First-principles data

When a surface C atom (bonded to 4 Si, and to Ru of the adsorbate; 0.6 Å below the adsorbate-free surface's top heavy atom) beside reacted RuO4 (split into ORu (on C and Si) and 3 × OH (with H from the slab, on Si)) on (0001) face of SiC (4H polytype) in which every outermost silicon atom carries one hydrogen atom (at a coverage of 1.02/nm²) is calculated with r2SCAN+rVV10 (remark: other products may be lower), the min. C-Si bond distance is 1.86 Å, the longest C–Si bond length is 2.00 Å and the C(surface)-Ru(adsorbate) bond distance is 2.42 Å.